DFT results

formula; space group; case; method; remark; result
KCaCl3; Cmcm, No. 63; substitutional bismuth on the calcium site, on 1 of 6 sublattice sites; DD-r²SCANH; doubtful; calculated largest energy gap near the Fermi level 3.917 eV
CdIn2GeO6; R3, No. 146; neutral neon interstitial defect, 40-atom supercell; HSE12; -; "calculated largest energy gap near the Fermi level 3.154 eV; calculated ε(lowest unoccupied) − ε(highest occupied) 3.154 eV"